When the reaction In-O + NH3 → In-NH2 + H-O of one molecule with one In-O bond in InGaZnO4 (amorphous) (at one 2.19 Å bond picked as typical, with the attacked In bonded to 6 O, and the leaving O to 4 In at angles of 108°, 112° and 139° to the bond, with the molecule beside it, before it reacts) is calculated with r2SCAN+rVV10 (remark: a learned potential made the glass), the net charge on the attacked In by Bader partitioning is 1.98 e, the Bader charge q(O) of the leaving atom is -1.27 e, the Bader charge on the N atom of the molecule is -1.31 e and the q_Bader(transferred H) is 0.47 e.
We ran DFT-HSE06 on an O vacancy in amorphous In-Ti oxide (In:Ti = 5:1) (Fermi level at the conduction band minimum, against ½O2) (remark: a learned potential made the glass; not checked against measurements; single trapped electrons weren't searched, and may be lower in hybrids) and found that its standard deviation of the site-dependent formation energy for the charge state q = +2 is 0.49 eV.
We ran LAK on r2SCAN geometries on an O atom (bonded to 2 In and 1 Ga; 3.66 Å from the defect) at an O vacancy holding two H (charge +2; as one H on metal and a hydroxyl; the missing O was bonded to 3 In and 1 Zn; nearest metals Zn at 1.9 Å, In at 2.1 Å, In at 2.2 Å, Ga at 3.7 Å and In at 3.8 Å) in amorphous In-Ga-Zn-O (In:Ga:Zn = 2:1:2) (remark: such values missed their lab check; a learned potential made the glass) and found that its ¹⁷O quadrupole coupling constant (C_Q) is 4.68 MHz.
When one H2O molecule in As2Se3 (amorphous) (bottleneck of one cell, d(center–nearest atom) = 1.99 Å in the unperturbed host, guest–host d_min = 2.32 Å for H···Se) is calculated with transition-state theory on r2SCAN+rVV10 (remark: not checked against measurements; a learned potential made the glass; may hold only below about 10^3 Pa; one of the path's saddles is unconfirmed, so the barrier may be too low; a lower path may be missing; uncertain by an order of magnitude or more; a real film may be far more permeable), the log10 of that cell's dilute-gas permeability in mol/(m s Pa) at 25 °C is -21.4.
We ran optB86b-vdW on a bilayer of SnSSe (S-Sn-Se from the bottom) in AbC AbC stacking (sites lettered from the bottom, anions in capitals) (remark: not checked against measurements) and found that its electrostatic potential difference (vacuum above minus vacuum below) is 524.4 mV, its interlayer shear phonon frequency with the layers treated as rigid is 19.8 1/cm and its interlayer breathing mode of rigid layers is 28.7 1/cm.
We ran rev-vdW-DF2 on the reaction TaCp(NH)* → Ta(Cp)* + NH* on N-terminated ε-TaN(10-11) (remark: this method missed its lab check; no saddle was found on the path) and found that its peak energy of the proposed reaction pathway with respect to the adsorbed reactant is 0.51 eV.
When an In atom (bonded to 3 Cl, and to 3 O of the surface) of intact adsorbed InCl3 on bare, unpassivated (0001) surface of the α polymorph of Al2O3 (surface coverage 0.73 nm⁻²) is calculated with r2SCAN on r2SCAN+rVV10 geometries, the Bader effective charge of indium in the ground state is 1.83 e, the q_Bader(In) with the core hole (hole charge included) is 2.20 e and the adsorbate Bader electron gain in the core-hole state (overstates charge transfer) is 0.31.
When an In atom (bonded to 5 O; 3.00 Å from the defect) at interstitial H (charge +1; as a hydroxyl; nearest metals Ga at 2.3 Å, Ga at 2.6 Å, In at 2.7 Å, Ga at 2.8 Å and In at 3.0 Å) in amorphous In-Ga-Zn-O (In:Ga:Zn = 1:2:1) is calculated with DFT-r2SCAN (remark: such values missed their lab check, which had only other elements; a learned potential made the glass), the QCC C_Q for In-115 is 371 MHz and the EFG asymmetry parameter η is 0.43.
When an ordered monolayer of the amine C4H11N (R-NH2 → RNH2*, R = butyl) on bare Au(111) (3.92 molecules per nm², 2 per cell) is calculated with r2SCAN+rVV10 on rev-vdW-DF2 geometries (remark: this kind of calculation missed its lab check; such changes were mostly too negative; without the herringbone reconstruction; not every molecule is bonded to the surface), the work function change upon coating is -1.83 eV.
When an O vacancy near the interface of SiO2 on Si(001) (model 3) (0.9 Å into the Si from interface 1, total charge 0, reaction: among the atoms of Si-Si + NH3, a step that breaks N-H and forms Si-H) is calculated with r2SCAN+rVV10 (remark: one path at one site in one model; not checked against measurements), the initial-state energy relative to the isolated neutral site and gas-phase NH3 is -0.57 eV and the formation energy of the final state from the neutral site and gas-phase NH3 is -0.94 eV.
We ran PBEsol on HSE06 geometries on Cd on Ga's site next to interstitial H in zinc-blende GaP [F-43m] (charge -1, spin 1/2, about C3v symmetry, nucleus: Ga with 4 P at 2.33 to 2.37 Å, 7.75 Å from the atom with the most spin, mean of 3 alike) (remark: this charge is never the stable one) and found that its Voronoi atomic spin population ρ is 0.009 electrons.
We ran PBEsol on HSE06 geometries on an Y dopant on a Ti site adjacent to an Y dopant on a Ti site in anatase titania [I41/amd] (charge -1, spin 1/2, about C1 symmetry, nucleus: O with 3 Ti at 1.93 to 1.97 Å, 2.76 Å from the atom with the most spin, mean of 2 alike) and found that its isotropic ¹⁷O HFCC is -4.93 MHz, its axial component of the ¹⁷O hyperfine tensor, (A∥ − A_iso)/2 is -6.40 MHz, its ¹⁷O NQCC is -0.90 MHz and its Voronoi atomic spin population ρ is 0.039 electrons.
We ran harmonic transition-state theory on optB88-vdW//rev-vdW-DF2 on the SiCl4* → SiCl3* + Cl* step on CoSi2(111) with Si termination and 9.0 Cl per nm² preadsorbed (lateral cell area: 1.12 nm²) (remark: the same calculation in rev-vdW-DF2 missed its lab check on clean surfaces' barriers; the barrier may be too high, as the path starts above the reactants' lowest state; the saddle has no imaginary mode on a rigid slab; the surface itself rearranges; the layer rearranges into a higher form than its reference, and a lower one may exist; may include a further rebuilding of the surface; the saddle is mainly another motion than the bond's breaking; may be too fast, as any rise to the separated fragments isn't counted) and found that its decadic logarithm of the reactive sticking coefficient at 300 °C in the absence of blocking by the layer is -25.7.
When interstitial hydrogen in amorphous indium magnesium oxide (In:Mg = 5:1) (145-atom supercell, sample 3) is calculated with r2SCAN + transition-state theory (remark: a learned potential made the glass; the activation energy is too high, to judge by measurements on In-Ga-Zn oxides), the log10 D (cm²/s) at 100 °C, q = +1 is -17.7, the log10 D (cm²/s) at 200 °C, q = +1 is -14.1, the log10 D (cm²/s) at 300 °C, q = +1 is -11.9 and the log10 D (cm²/s) at 400 °C, q = +1 is -10.3.
We ran transition-state theory with Eckart tunneling on ωB97M-V//ωB97X-D3(BJ) on the gas-phase protolysis Sn(NH2)Cl3 + NH3 → Sn(NH2)2Cl2 + HCl (remark: this method missed its lab check on rates) and found that its log₁₀ reaction probability per collision (100 °C, high-pressure limit) is -11.0, its log₁₀ reaction probability per collision (200 °C, high-pressure limit) is -9.7, its log₁₀ reaction probability per collision (300 °C, high-pressure limit) is -8.8 and its log₁₀ reaction probability per collision (400 °C, high-pressure limit) is -8.2.
We ran r2SCAN+rVV10//rev-vdW-DF2 on on Pt(111), the step Pt(cyclo-CH2CH2CHCHCH2CHCHCH)(CH3)2(a) → Pt(CH3)2(a) + cyclo-CH2CH2CHCHCH2CHCHCH(a) (remark: this method puts whole depositions too far uphill; an adsorbate's ring lies on the surface, and has nearly left its metal) and found that its energy change of the surface reaction, each species adsorbed on its own is -0.44 eV.